Zr2Nb2Pd (space group I4/mmm), neutral Zr vacancy, 25-atom cell, from the pure elements | mBEEF (remark: doubtful: it includes the strain energy of another functional's geometry) | formation energy 3.04 eV
YZr2Ni9 (space group P4/mmm), neutral Y vacancy, 48-atom cell | GGA-PBEsol | spin polarisation near the Fermi level -7.03 % | net spin moment of the cell 1.189 μB | largest spin moment on one atom 0.118 μB
Sr₂Bi₂O₂Te₃ (space group C2/m, no. 12) | GGA-PBEsol | volume 27.5 Å³ per atom
LaCoNi (space group P-6m2) | r²SCAN (remark: doubtful: the average over energy may be far from the value at the Fermi level itself, and can even change the other way) | density of states within about 0.4 eV of the Fermi level 1.335 states/eV per atom
Ca₂Ir₃Si (space group R3̄m, no. 166), neutral point defect Ir_Si, relative to the pure elements, supercell of 24 atoms | MACE-MPA-0 (machine-learned potential) | formation energy 0.90 eV
ordered W₀.₅Mo₀.₅Se₂ (space group R3m, no. 160), neutral point defect V_Se (site 1 of 4), relative to the pure elements, supercell of 24 atoms | HSE (remark: doubtful: it includes the strain energy of another functional's geometry) | formation energy 3.24 eV
Ir₃Ru (space group Fmmm, no. 69) | PET-OMat-S (machine-learned potential) | volume 14.3 Å³ per atom
ordered Zr₀.₂₅Ti₀.₇₅PtPd₂ (space group I4/mmm, no. 139) | EAM (force field) | transverse speed of sound in a polycrystal 1.690 km/s | elastic Debye temperature 226.6 K
TcPdO₄ (space group P2₁/c, no. 14) | AM05 | density of states within about 0.4 eV of the Fermi level 0.536 states/eV per atom
VPt₂Pd₆(100) surface (space group Fmmm, no. 69), 7.7 Å thin film | HSE | calculated band gap 0.00 eV
Sc₅Ir₄In(110) surface (space group P4/mmm, no. 123), 6.6 Å thin film | PET-OMat-S (machine-learned potential) | surface energy 1.46 J/m²
Zn4Cd3InGa4 (space group I4mm) | vdW-DF3-opt2 | density of states within about 0.4 eV of the Fermi level 0.366 states/eV per atom | energy of mixing from ZnInGa and ZnCdGa in the P4/nmm structure 2.156 meV/atom
KGa₃ (space group F222, no. 22), point defect Sn_Ga (5-fold site), substitution level 1/18 | HSE (remark: doubtful: the k-points may have missed a band edge, or a crossing of bands) | calculated widest gap near the Fermi level 0.324 eV
Ni2SiO4 (space group Fd-3m), W substituting for Ni, 12.5% W | BEEF-vdW (remark: doubtful: the moment doesn't fit the electron count, so bands are partly filled on this k-mesh) | net spin moment of the cell 14.62 μB | largest spin moment on one atom 1.617 μB
Zr₅Sb₃As (space group P6₃/mcm, no. 193), point defect P_Sb, substitution level 1/12 | optPBE-vdW (remark: doubtful: it includes the strain energy of another functional's geometry) | substitution energy -0.48 eV
Co₄Pt₄Ni(110) surface (space group I4/mmm, no. 139), 11.2 Å thin film | DFT-LDA (remark: doubtful: it includes the strain energy of another functional's geometry) | surface energy 3.00 J/m²